β-Si3N4 (space group P63/m), Ge on Si's site next to interstitial H, charge -1, Cs symmetry, local vibrational mode: the highest of 2, mainly a stretch of N-H / r2SCAN / fraction of the mode's kinetic energy localized on the defect's H atom 0.94 / mode kinetic energy fraction on N at 1.01 Å from the defect's H 0.06 / polar angle θ of the displacement relative to c (defect H) 90 degrees